Calculated properties

Task: estimate the r2SCAN with a full core hole result for an O atom (neighbours Ga at 1.86 Å (which has 4 O), Zn at 1.94 Å (4 O), In at 2.21 Å (6 O)) in underdense amorphous InGaZnO4 of density 5.24 g/cm³ (defect-free, melt-quenched sample 5, broadened by 1 eV, energy scale aligned to the experimental peak of ZnO) (remark: such values missed their lab check; a learned potential made the glass).
Answer: onset of the O K-edge absorption (where the cross-section reaches 0.25 Mb) 531.72 eV, centroid of the O K-edge absorption (over 528 to 548 eV) 538.44 eV, peak energy of the O K-edge absorption (1st of 4 peaks) 533.2 eV, peak energy of the O K-edge absorption (2nd of 4 peaks) 536.0 eV, peak energy of the O K-edge absorption (3rd of 4 peaks) 540.2 eV and peak energy of the O K-edge absorption (4th of 4 peaks) 542.6 eV